* clean Cu(111), tricarbonyl(trimethylenemethane)ruthenium adsorbed on a full inhibitor layer of 1,3-diisopropylimidazol-2-ylidene (bound by IiPr → IiPr*; 1.3 per nm²), slab cell with a surface area of 1.48 nm²: r2SCAN+rVV10 shortest distance from the molecule's O to the surface's Cu 3.25 Å, height of the precursor's Ru above the undisturbed layer's top heavy atom 1.6 Å, net Bader charge of the adsorbed molecule -0.04 e
* non-crystalline HfO2 with 6.7 surface OH groups per square nanometer, reaction Hf(NMe2)4 → HfC8H24N4(H)* (in which the surface's O-H bond parts, with what it took from the surface in brackets; Hf(NMe2)4 = tetrakis(dimethylamido)hafnium) at a full inhibitor layer of (dimethylamino)dimethyl(3,3,3-trifluoropropyl)silane (bound by SiMe2(C2H4CF3)(NMe2) + H* → SiC5H10F3* + C2H7N; 1.7 per nm²), 1.19 nm² supercell, gas pressure 10 Pa: transition-state theory on optB88-vdW//r2SCAN+rVV10 (remark: not checked against measurements; one patch of a glass that a learned potential made; with estimated vibrations) log10 of the rate constant of the reaction from the adsorbed state in s⁻¹ (250 °C) 3.4